{"compound": "Ta2N", "space_group": "P-31m", "system": "Ir migration by the interstitial mechanism", "method": "PBEsol on r²SCAN geometries", "remark": "not checked against measurements; a lower, disordered structure isn't counted", "migration barrier (within the (001) plane) [eV]": 1.03, "migration barrier (in all three dimensions) [eV]": 2.03, "solution energy at the highest saddle (against bulk Ir) [eV]": 7.71}
{"compound": "PbZrO3", "space_group": "Pbam", "system": "Si on Pb's site, on the 4g site with 4 O neighbours at a mean 2.50 Å", "method": "r²SCAN with HSE06 band edges", "remark": "a lower state may be missing", "highest stable charge [e]": 2}
{"compound": "amorphous In-Ga oxide (In:Ga = 1:2)", "system": "O atom (bonded to 2 In and 1 Ga; 3.69 Å from the defect) at interstitial H (charge -1; as a hydroxyl; nearest metals Ga at 2.3 Å, Ga at 2.5 Å, Ga at 2.5 Å, Ga at 2.6 Å and In at 3.0 Å)", "method": "r²SCAN", "remark": "not checked against measurements; a learned potential made the glass; metals trap two of the electrons, and in HSE06 such forms are almost never as stable as charge +1; includes a lasting rearrangement of the glass; without the cell's charged background, about 0.2 eV higher per unit of positive charge; with the core hole its sign may differ", "initial-state O 1s binding-energy shift (relative to its element's mean in the defect-free film) [eV]": -0.23, "initial-state O 1s binding-energy shift (relative to the same atom without the defect) [eV]": 0.23}
{"compound": "bixbyite indium sesquioxide", "system": "vacancy–nitrogen defect pair (V_{O}–N_{O}), total magnetic moment 1 μB for q = +2 and 0 μB for q = +1, metastable configuration at q = +2", "method": "r²SCAN", "remark": "one charge is never the lowest (negative U)", "mass-weighted displacement ΔQ between the charge states (+2/+1) [amu^½ Å]": 2.41, "largest displacement of an atom between the charge states (+2/+1) [Å]": 0.15}
{"compound": "near-interface N dangling bond back-bonded to two Si and one Ga for Si3N4 on polar GaN faces", "system": "1.3 Å into amorphous Si3N4 from interface 1 (Ga face, (0001), of GaN)", "method": "r²SCAN", "remark": "one site in one model; shallow levels aren't counted; the carrier is trapped on other atoms nearby", "stable charge with the Fermi level at the VBM of GaN [e]": 1, "stable charge with the Fermi level at the CBM of GaN [e]": -1}
{"compound": "Q³ α-cristobalite SiO2(101) surface (4.9 SiOH nm⁻²)", "system": "band of the bend of OH bonded to In and Si (one mode per cell) at the reacting site after the step In-O-H* + HfCl4 → In-O-HfCl3* + HCl (earlier: InMe3 binds at O-H and loses Me as CH4, then H2O replaces the grafted group's Me with OH, releasing CH4 (twice)), 1.6 nm² supercell", "method": "r²SCAN+rVV10", "remark": "such values missed their lab check in r2SCAN+rVV10; the product may have lower forms", "harmonic wavenumber [cm-1]": 1107}
{"compound": "wurtzite GaN", "space_group": "P63mc", "system": "B on Ga's site next to interstitial F, charge 0, spin 1/2, about Cs symmetry, nucleus: Ga with 4 N at 1.90 to 1.96 Å, 4.41 Å from the atom with the most spin, mean of 2 alike", "method": "DD-PBE0 on HSE06 geometries", "quadrupole coupling eQVzz/h of ⁶⁹Ga [MHz]": 7.01, "net spin on the atom (in its Voronoi cell) [electrons]": 0.005}
{"compound": "clean (001) surface of germanium with 2×1 periodicity", "system": "reaction Si3H8(g) → SiH(SiH3)2* + H* (dissociative adsorption; SiH(SiH3)2 goes to the Sn atom and H to the Ge atom) at neighbouring atoms of two dimers in one row (bare Ge and bare Sn), surface cell area 2.56 nm²", "method": "transition-state theory on RPBE//r²SCAN+rVV10", "remark": "r2SCAN+rVV10 missed its lab check on barriers; a state with two lone dangling bonds may have a lower, spin-polarized form", "log10 of the rate of crossing the barrier in s⁻¹ (from the gas at 1 Torr, per free site, 300 °C)": -7.4, "log10 of the rate of crossing the barrier in s⁻¹ (from the gas at 1 Torr, per free site, 400 °C)": -6.2, "log10 of the rate of crossing the barrier in s⁻¹ (from the gas at 1 Torr, per free site, 500 °C)": -5.3}
{"compound": "GaSb", "space_group": "F-43m", "system": "recoiling Sb atom, bonded to 4 Ga, 144-atom cell at 0 K, kicked about 3° off [111], 68° from pointing at a bonded neighbour, on a line that passes 2.3 Å from the Ga atom 4.5 Å ahead", "method": "r²SCAN molecular dynamics", "remark": "not checked against measurements; from the kinematics of one head-on collision with a free atom", "minimum H ion energy to give the threshold recoil (for any lasting damage) [eV]": 350, "minimum He ion energy to give the threshold recoil (for any lasting damage) [eV]": 92.5, "minimum B ion energy to give the threshold recoil (for any lasting damage) [eV]": 38.1, "minimum F ion energy to give the threshold recoil (for any lasting damage) [eV]": 24.4, "minimum Ar ion energy to give the threshold recoil (for any lasting damage) [eV]": 15.3, "minimum As ion energy to give the threshold recoil (for any lasting damage) [eV]": 12.1}
{"compound": "single Al adatom at an A step (with a square microfacet) of Pd(111)", "method": "transition-state theory on RPBE with PBEsol's prefactor", "remark": "the same calculation in r2SCAN+rVV10 missed its lab check on barriers; the adatom is metastable, as it's lower once it enters or rearranges the surface; the slab's magnetism may be an artefact", "rate per path of descending the step by a hop (25 °C) [s⁻¹]": 2500, "rate per path of descending the step by a hop (100 °C) [s⁻¹]": 180000, "rate per path of descending the step by a hop (250 °C) [s⁻¹]": 2.5e+07, "rate per path of descending the step by a hop (400 °C) [s⁻¹]": 3.7e+08}
{"compound": "HZO", "space_group": "Pc", "system": "tungsten–silicon defect pair (W_{Hf}–Si_{Hf}), polar orthorhombic phase, Hf and Zr in alternate (001) planes, charge -1, spin 3/2, about C1 symmetry, nucleus: Hf with 7 O at 2.04 to 2.31 Å, 3.44 Å from the atom with the most spin", "method": "HSE", "remark": "hardly checked against measurements for such a metal; the isotropic part lacks core polarization", "isotropic ¹⁷⁷Hf hyperfine coupling a [MHz]": 4.92, "axial ¹⁷⁷Hf hyperfine coupling b (A∥ = a + 2b) [MHz]": 0.21}
{"compound": "the gas-phase ligand exchange Sn(CH3)4 + AlCl3 → Sn(CH3)3Cl + Al(CH3)Cl2", "method": "ωB97X-D3(BJ)", "Sn-Cl distance (new bond in the first product) [Å]": 2.35, "Sn-Cl Mayer bond order (new bond in the first product)": 0.91, "Hirshfeld charge on the Sn in the first product [e]": 0.54, "Al-C distance (new bond in the second product) [Å]": 1.93, "Al-C Mayer bond order (new bond in the second product)": 1.13, "Hirshfeld charge on the Al in the second product [e]": 0.56}
{"compound": "cubic hafnium mononitride", "space_group": "Fm-3m", "system": "free-standing (110) slab, 1.12 nm thick,, conduction along [1-10] at 300 K, 7 atomic planes thick", "method": "r²SCAN", "remark": "not checked against measurements; magnetic here, unlike the bulk, perhaps spuriously", "ballistic conductance per width (Fermi level shifted by -0.2 eV) [G₀/nm]": 11.5, "ballistic conductance per width (Fermi level shifted by -0.1 eV) [G₀/nm]": 11.8, "ballistic conductance per width (Fermi level shifted by +0.1 eV) [G₀/nm]": 11.1, "ballistic conductance per width (Fermi level shifted by +0.2 eV) [G₀/nm]": 11.1}
{"compound": "monoclinic ZrO2", "space_group": "P21/c", "system": "F on O's site next to Sr on Zr's site, charge 0, spin 1/2, on the O site with 3 Zr at a mean 2.09 Å, about C1 symmetry, nucleus: Zr with 7 O at 2.03 to 2.44 Å, 2.05 Å from the atom with the most spin", "method": "PBEsol on HSE06 geometries", "remark": "this charge is never the stable one", "quadrupole coupling eQVzz/h of ⁹¹Zr [MHz]": 29.7, "net spin on the atom (in its Voronoi cell) [electrons]": -0.012}
{"compound": "diffusion of the pair of substitutional Cu and a vacancy on Ti sites along the Σ5 (210)[001] symmetric tilt grain boundary in rock-salt TiN", "method": "r²SCAN", "remark": "not checked against measurements; may depend on the cell's width", "migration barrier (along [1-20]) [eV]": 3.26, "migration barrier in the easiest direction minus the bulk's [eV]": -0.08, "migration barrier in the easiest direction minus the bulk's, plus the segregation energy [eV]": -1.27}
{"compound": "dissociation of adsorbed SiH2Cl2 into SiH2Cl* and Cl* on the Ru/Si-terminated (110) surface of CsCl-type RuSi at an extra Si precoverage of 14.4 nm⁻²", "system": "0.97 nm² surface supercell", "method": "rev-vdW-DF2", "remark": "this method missed its lab check on clean surfaces' barriers", "activation barrier from the adsorbed reactant [eV]": 0.91, "energy of the transition state relative to the gas-phase reactant [eV]": 0.53}